When the scission of the Si-N bond of Si(NHSiH3)3-NH2 (a Si3N4 model cluster) by H2PO4⁻ in aqueous solution (with 3 extra explicit water molecules and 1 M etchant, via an associative route) is calculated with LC-ωPBE-D3(BJ)/SMD//B3LYP-D4 (remark: this method missed its lab check; ωB97M-V's Si-N barriers are far below those from measured etch rates), the Gibbs energy barrier at 25 °C (largest rise from the reactants or any minimum reached first) is 34.7 kJ/mol and the log10 of the Eyring rate per bond in s⁻¹ (25 °C, 1 mol/L of etchant) is 6.7.

We ran harmonic transition-state theory on r2SCAN+rVV10//rev-vdW-DF2 on the splitting of surface-bound N2H4 into 2 surface-bound NH2 fragments on molybdenum(110) with a pre-existing fluorine coverage of 10.7 atoms per nm² (slab cell with a surface area of 1.12 nm²) (remark: the same calculation in rev-vdW-DF2 missed its lab check on clean surfaces' barriers; the layer has a lower arrangement that the search missed; any barrier to entering the layer is left out) and found that its log10 of the reaction probability per collision from the gas (300 °C, if the layer doesn't block it) is 0.0.

When the reaction O-[C4H12NSi]* + Ti(NMe2)4 → O-Ti(NMe2)3* + [C4H12NSi]NMe2* (Ti(NMe2)4 = tetrakis(dimethylamido)titanium) at a full inhibitor layer of bis(dimethylamino)dimethylsilane (bound by SiMe2(NMe2)2 + H* → SiC4H12N* + C2H7N; 2.0 per nm²) on amorphous TiO2 film surface with an areal OH density of 4.1/nm² (in-plane cell area 1.46 nm²) is calculated with r2SCAN+rVV10 (remark: not checked against measurements; one patch of a glass that a learned potential made), the reaction energy (from the separated reactants to the adsorbed products) is -0.39 eV.

When CH3N(CH3)CCH adsorbed on Al/Ni-terminated NiAl(110) is calculated with rev-vdW-DF2 (remark: this method missed its lab check), the adsorption energy (negative if bound) is -2.44 eV and the formation energy (against CH4(g), NH3(g) and H2(g)) is 4.32 eV.

When the gas-phase reaction Ge(OtBu)2 → Ge(OH)(OtBu) + Me2C=CH2 is calculated with transition-state theory on CCSD(T)//PBE0-D3(BJ) (remark: not checked against measurements), the log10 of the high-pressure rate constant in s⁻¹ (200 °C) is -12.9, the log10 of the high-pressure rate constant in s⁻¹ (300 °C) is -8.3 and the log10 of the high-pressure rate constant in s⁻¹ (400 °C) is -5.0.

We ran r2SCAN+rVV10//rev-vdW-DF2 on the reaction cyclo[C(CH3)CH2CH2CH2CH]* → cyclo[C(CH3)CH2CH2CHCH]* + H* on Si-terminated PtSi(011) (axes b < a < c) (remark: not checked against measurements) and found that its reaction energy (each species adsorbed separately) is -0.25 eV.

When a Ga atom (with a share of the trapped electrons; neighbours O at 1.95, 1.97, 1.98 and 2.21 Å; nearest metal Ga at 2.51 Å; 3.36 Å from the defect) at interstitial H (charge -1; as a hydroxyl; nearest metals Ga at 2.4 Å, Ga at 2.6 Å, Ga at 2.7 Å, Ga at 2.8 Å and Ga at 2.9 Å) in amorphous Ga2O3 is calculated with LAK on r2SCAN geometries (remark: such values missed their lab check; a learned potential made the glass; metals trap two of the electrons, and in HSE06 such forms are almost never as stable as charge +1; includes a lasting rearrangement of the glass), the quadrupole coupling C_Q of ⁷¹Ga is -19.3 MHz and the field-gradient asymmetry η is 0.35.

We ran r2SCAN on a near-interface dangling-bond defect on a Si atom bonded to two other Si atoms and one O, in Al-doped HfO2/SiO2 on (001) silicon (0.5 Å from the bottom SiO2/Si(001) interface (interface 4), on the Si side) (remark: one site in one model; the same calculation in HSE06 failed its lab check) and found that its effective correlation energy U (charge 0) is 0.83 eV.

We ran r2SCAN on the P_Ga defect in zinc blende gallium arsenide (charge-state-specific ground-state geometry) (remark: the same atoms are lower as another defect) and found that its relaxation volume (charge 0) is 0.2 Å³, its slope of the formation energy with tensile biaxial strain in the (001) plane (charge 0) is -1 meV/%, its slope of the formation energy with tensile strain under uniaxial stress along [110] (charge 0, minimum over orientations) is -28 meV/% and its slope of the formation energy with tensile strain under uniaxial stress along [110] (charge 0, maximum over orientations) is 26 meV/%.

We ran r2SCAN+rVV10 on the reaction [C4H10O3P]H* + MoCl5 → [C4H10O3P]MoCl4* + HCl at a full inhibitor layer of butylphosphonic acid (bound by BuPO3H2 + OH* → PC4H10O3* + H2O; 4.5 per nm²), less one molecule per cell, on hydroxylated m-ZrO2(-111), bridging OH coverage 4.5 nm⁻² (in-plane cell area 1.33 nm²) (remark: an unconfirmed saddle; the reference layer relaxed to a lower form) and found that its Bader charge of the reacting O atom at the transition state is -1.35 e, its Bader charge of the reacting H atom at the transition state is 0.51 e, its Bader charge of the reacting Mo atom at the transition state is 2.16 e and its Bader charge of the reacting Cl atom at the transition state is -0.46 e.

We ran HSE06 (partly with r2SCAN force constants) + T-matrix and Boltzmann transport on the H_i defect in 4H-silicon carbide (P63mc) (4H structure, charge state +1, electron-phonon scattering not included, defect density 1e20 cm^-3) (remark: the same calculation in r2SCAN missed its lab check on dopants that give free carriers; the defect's scattering is probably a little low; rough, as an atom is too loosely held to be harmonic) and found that its mean phonon-defect scattering rate (2 THz) is 0.37 ns⁻¹, its mean phonon-defect scattering rate (3 THz) is 5.2 ns⁻¹, its mean phonon-defect scattering rate (4 THz) is 200 ns⁻¹, its mean phonon-defect scattering rate (6 THz) is 39 ns⁻¹, its mean phonon-defect scattering rate (8 THz) is 25 ns⁻¹ and its mean phonon-defect scattering rate (12 THz) is 61 ns⁻¹.

We ran HSE06 on O vacancy with added H near the amorphous HfO2/amorphous In2O3 interface (2.0 Å from interface 1 on the amorphous HfO2 side) (remark: one site in one model; a lower structure may be missing; the passivant doesn't stay bonded at the defect; not checked against measurements) and found that its binding energy (positive if bound) relative to a free H atom (Fermi level at the VBM of amorphous In2O3) is 5.86 eV, its binding energy (positive if bound) relative to a free H atom (Fermi level at mid-gap of amorphous In2O3) is 4.84 eV and its binding energy (positive if bound) relative to a free H atom (Fermi level at the CBM of amorphous In2O3) is 3.82 eV.

When a neutral F atom interacting with a neutral In atom in vacuum (spin-polarized (unrestricted), lowest state found) is calculated with scalar-relativistic r2SCAN, the net number of unpaired spins (0.5 Å apart) is 2, the net number of unpaired spins (0.6 Å apart) is 2, the net number of unpaired spins (0.7 Å apart) is 2, the net number of unpaired spins (0.8 Å apart) is 2, the net number of unpaired spins (0.9 Å apart) is 2 and the net number of unpaired spins (1 Å apart) is 2.

When gaseous Zn(OMe)⁻ (singlet, anion of: methoxozinc) is calculated with ωB97X-D3(BJ), the zero-point energy is 1.061 eV, the lowest harmonic wavenumber is 74 cm-1 and the highest harmonic wavenumber is 2876 cm-1.

We ran PBEsol on h-BN-like bulk AlN (layers kept flat) with 4.17% cation-site Ti and 4.17% anion-site C substitution (zero external stress, random alloy modelled by one Al46Ti2C2N46 SQS) (remark: not checked against measurements) and found that its energy relative to the wurtzite phase is 160.7 meV per formula unit.

We ran ωB97X-D3(BJ) on the gas-phase oxidative addition Ru(tmm)(CO)2 + HI → RuH(tmm)I(CO)2 (tmm: trimethylenemethane) (remark: a species has a lower, rearranged form; a species is a high-lying triplet, not what would really form) and found that its reaction entropy at 298 K and 1 bar is -116.8 J/(mol K) and its zero-point contribution to the reaction enthalpy is -0.2 kJ/mol.

We ran PBEsol on polar orthorhombic (Pca21) HfO2 with Y on 12.5% of the cation sites and compensating vacancies on 3.12% of the O sites ((111) film at +2% biaxial strain, one quasi-random Hf28Y4O62 cell, single domain, axis 1 the long one and 3 along the polarization as counted from fluorite) (remark: not checked against measurements; functionals disagree widely) and found that its piezoelectric constant e33 is -0.63 C/m².

When the reactant complex of the gas-phase ligand exchange Co(CH2CHCH2)(CO)3 + Zn(C2H5)2 → Co(C2H5)(CO)3 + Zn(CH2CHCH2)(C2H5) (singlet) is calculated with ωB97X-D3(BJ), the Co-C distance (bond that the reaction breaks) is 2.05 Å, the Co-C Mayer bond order (bond that the reaction breaks) is 0.88, the Zn-C distance (bond that the reaction breaks) is 2.29 Å, the Zn-C Mayer bond order (bond that the reaction breaks) is 0.38, the Co-C distance (bond that the reaction forms) is 2.11 Å and the Co-C Mayer bond order (bond that the reaction forms) is 0.62.

When the dissociation step *CH2C → *CH2 + *C on the Al-terminated (110) facet of Al3Ti is calculated with RPBE//rev-vdW-DF2 (remark: not checked against measurements), the reaction energy (each species adsorbed separately) is 0.75 eV.

When an O atom (bonded to 1 In and 3 Zn; 2.76 Å from the defect) at an O vacancy (charge +2; the missing O was bonded to 4 Zn; nearest metals Zn at 2.0 Å, Zn at 2.4 Å, Zn at 2.4 Å, Zn at 2.5 Å and Zn at 3.2 Å) in amorphous indium-zinc oxide (1:5 In:Zn) is calculated with r2SCAN (remark: such values missed their lab check; a learned potential made the glass; includes a lasting rearrangement of the glass), the quadrupole coupling C_Q of ¹⁷O is -1.03 MHz and the field-gradient asymmetry η is 0.62.

We ran LAK on r2SCAN geometries on an O atom (bonded to 1 In, 1 Ga and 2 Zn; 3.17 Å from the defect) at an O vacancy holding one H (charge +1; as H on metal; the missing O was bonded to 1 In and 2 Ga; nearest metals In at 1.9 Å, Ga at 2.4 Å, Ga at 2.7 Å, Zn at 3.2 Å and Zn at 3.3 Å) in amorphous In-Ga-Zn-O (In:Ga:Zn = 2:1:1) (remark: such values missed their lab check; a learned potential made the glass) and found that its quadrupole coupling C_Q of ¹⁷O is 2.79 MHz.

When lithium tantalate (R3c) (structure type LiNbO3, tensile axis ∥ [10-11], other σ_ij = 0) is calculated with r2SCAN (remark: past the first instability in r2SCAN), the strain energy (at 15% tensile strain) is 103.9 meV/atom, the strain energy (at 17.5% tensile strain) is 128.4 meV/atom, the strain energy (at 18.9% tensile strain) is 142.7 meV/atom, the strain energy (at 20% tensile strain) is 153.4 meV/atom, the strain energy (at 21.2% tensile strain) is 165.7 meV/atom and the strain energy (at 22.5% tensile strain) is 177.6 meV/atom.

When the H_As defect in zinc blende aluminum arsenide is calculated with r2SCAN with HSE06 band edges (remark: a charge may not be stable; a further charge may be stable), the lowest stable charge is -2 e.

We ran r2SCAN on wz-AlN with a cation-site Sc concentration of 41.7% ((0001) film, biaxial strain ε = +3%, one Al28Sc20N48 quasirandom cell, no domain walls) (remark: not checked against measurements; functionals disagree widely) and found that its piezoelectric constant e33 is 4.22 C/m².